DFT results

At the r²SCAN+rVV10 level, Pb2Cd3BaSr2Te8 (C2/m) (remark: doubtful: it includes the strain energy of another functional's geometry) shows an energy of mixing from SrBa2PbTe4 and SrCd2PbTe4 in the P2/m structure of 44.49 meV/atom.